We ran hybrid DFT (HSE06) on Ba3Mn2As2Te2 (R-3m, no. 166) and found that its calculated least direct gap is 1.92 eV and its calculated band gap with spin-orbit coupling is 1.20 eV.
When SnWO3 (P-6, no. 174) is calculated with r²SCAN+rVV10, the volume is 14.4 Å³/atom.